Computed values

Formula  Symmetry  System  Method  Remark  Surface formation energy [J/m²]
BeGeSi29N40  P1  (10-1) facet  r2SCAN  may be polar  2.49